Computed values

4H-SiC (P63mc), Hf_C defect, 4H polytype, hexagonal (h) C site, neutral, Hf relaxed off the site, like an interstitial beside a vacancy by HSE06 hybrid DFT (remark: from a small supercell, whose images affect the defect strongly) => on-site force constant of Hf (softest direction) 15.5 eV/Å², on-site force constant of Hf (intermediate direction) 38.7 eV/Å², on-site force constant of Hf (stiffest direction) 38.7 eV/Å²
zinc-blende GaAs, Hf_Ga defect, charge +1 by r2SCAN meta-GGA => on-site force constant of Hf (in any direction) 14.1 eV/Å²
diamond-cubic Ge (Fd-3m), Hf on Ge's site, neutral, Hf relaxed off the site, like an interstitial beside a vacancy by r2SCAN meta-GGA (remark: rough, as its electronic state depends on the k-points) => on-site force constant of Hf (softest direction) 9.5 eV/Å², on-site force constant of Hf (intermediate direction) 12.6 eV/Å², on-site force constant of Hf (stiffest direction) 13.5 eV/Å²